DFT results

| Crystal | Symmetry | Theory | Formation energy [eV per atom] |
|---|---|---|---|
| SnSi₇Ge₈ | P3m1 | DFT-PBEsol | 0.05 |